{"compound": "Na2MnCr2O6", "space_group": "C2/m", "method": "r2SCAN+U", "magnetisation [T]": 0.29}